Simulation summary

## 4H-SiC, Si self-interstitial, 4H polytype, charge 0, Cs symmetry, local vibrational mode: the 2nd highest of 4 found about its light atoms, mainly a stretch of Si-Si, in a phonon gap
r2SCAN results
remark: its lab check passed, but had no case like this; further local modes may be missing
harmonic wavenumber: 714 cm-1
harmonic wavenumber (³⁰Si in place of ²⁸Si at the defect's Si): 710 cm-1
harmonic wavenumber (³⁰Si in place of ²⁸Si at a Si 2.14 Å from the defect's Si): 709 cm-1